Calculated properties

otherwise H-covered Si(001)-2×1, with its top layer of Ge, band of the twist of SiH2 bonded to two Ge (one mode per cell) at the reacting site before the step SiH2* → Si* + H2(g) (bridging the two atoms of one dimer (Ge and Ge)), 2.4 nm² cell | DFT (PBEsol) (remark: not checked against measurements; rough, from few k-points) | per-cell infrared absorption intensity summed over x and y in the surface plane 0.0 km/mol
zirconium(IV) carbide (#225), Feᵢ migration | r2SCAN meta-GGA | Bader charge of Fe in the lowest-energy configuration 0.46 e | magnetic moment of Fe in the lowest-energy state 2.08 μ_B | ground-state relaxation volume 16.9 Å^3 | shortest Fe–C interatomic distance in the most stable configuration 1.97 Å | shortest Fe–Zr interatomic distance in the most stable configuration 2.36 Å